{"compound": "Sn₂GeSSe₅", "system": "substitutional In impurity at the Sn site (next to 2 S and 4 Se) in a sheet, x_In = 16.7%", "method": "HSE", "maximum atom-resolved spin moment [Bohr magnetons]": 0.286}
{"compound": "TiO₂", "space_group": "Pnma", "system": "substitutional Cl impurity at the O site (2-fold site), 1 in every 16 substituted", "method": "GGA-PBE", "remark": "doubtful", "total spin moment m_s of the cell [Bohr magnetons]": 0.184, "maximum atom-resolved spin moment [Bohr magnetons]": 0.034}
{"compound": "RuVO₄(100)", "space_group": "Cmmm", "system": "film thickness 6.5 Å", "method": "GGA-PBEsol", "γ_surf [J m⁻²]": 1.08}
{"compound": "wurtzite InSb(11-20)", "system": "film thickness 9.2 Å", "method": "r²SCAN+D3(BJ)", "CBM depth below vacuum [eV]": 3.71, "observed": "InSb (F-43m): electron affinity = 4.57 eV"}
{"compound": "In₂Ga₃AlSb₆", "space_group": "Cm", "method": "MACE-MPA-0+D3(BJ) (machine-learned potential)", "cell volume per atom [Å3/atom]": 30.5}
{"compound": "NbWS₂Se₂", "space_group": "P-6m2", "system": "neutral O at an interstitial site, 24-site supercell", "method": "PBE+D3(BJ)", "remark": "doubtful", "DOS within ~0.4 eV of E_F [states/eV per atom]": 0.468}
{"compound": "HfZrSi₂(010)", "space_group": "Pmc2₁", "system": "film thickness 10.6 Å", "method": "GGA-PBEsol", "remark": "doubtful: it includes the strain energy of another functional's geometry", "γ_surf [J m⁻²]": 2.54}
{"compound": "Al₂SbAs", "space_group": "P-4m2", "method": "HSE", "remark": "doubtful: it includes the strain energy of another functional's geometry", "formation energy referenced to the F-43m phases of AlSb and AlAs [meV/atom]": 39.91}
{"compound": "NaSbTe₂(11-20)", "space_group": "R-3m", "system": "film thickness 10.9 Å", "method": "PBE0@PBE", "IP [eV]": 5.07}
{"compound": "Hf₂S₃Se", "space_group": "Cm", "method": "PET-OMAD-S+D3(BJ) (machine-learned potential)", "cell volume per atom [Å3/atom]": 20.9}
{"compound": "SnGe₃Se₃Te", "space_group": "Pm", "system": "neutral Sn antisite on the Ge site (site 2 of 3), 32 atoms per supercell, pure elements as reference", "method": "rVV10", "defect formation enthalpy ΔH_f [eV]": -0.27}
{"compound": "AgAlSSe(010)", "space_group": "Cc", "system": "film thickness 12.5 Å", "method": "HSE03", "IP [eV]": 6.34}
{"compound": "Ga₂CS", "space_group": "P3m1", "system": "substitutional Cd impurity at the Ga site (3-fold site), doped with 12.5% cadmium, biaxially strained by +2% in the ordered crystal's own (0001) plane", "method": "GGA-PBE", "a [Å]": 3.607, "cell parameter along the c axis [Å]": 6.312, "mean distance between the dopant and its 3 nearest neighbours [Å]": 2.261, "volumetric strain based on volume per atom [%]": 1.980}
{"compound": "LiGaO2", "space_group": "P41212", "system": "(001) surface, 4.8 Å film", "method": "HSE06@PBE", "IP [eV]": 7.40}
{"compound": "SnC(001)", "space_group": "Pnnm", "system": "film thickness 7.1 Å", "method": "PW91", "work function Φ [eV]": 4.53}
{"compound": "RuCo₄", "space_group": "C2/m", "method": "PET-OMat-S (machine-learned potential)", "lowest zone-centre optic mode frequency (negative when imaginary) [cm^-1]": 141.8}